First-principles data

[HISS] In₄N₂PAs (#121): lowest optical-branch frequency at the BZ center (negative for an imaginary mode) = 90.41 cm-1
[r2SCAN meta-GGA] NiCuAl (Cmcm), -2.4% biaxial strain in the (010) plane: lowest optical-branch frequency at the BZ center (negative for an imaginary mode) = 87.75 cm-1
[r2SCAN meta-GGA] Cu₂MnSnTeSe₃ (#8): lowest optical-branch frequency at the BZ center (negative for an imaginary mode) = 52.43 cm-1
[optB88-vdW] tantalum tetratelluride (#124), +0.8% uniaxial strain along [001]: lowest optical-branch frequency at the BZ center (negative for an imaginary mode) = 41.56 cm-1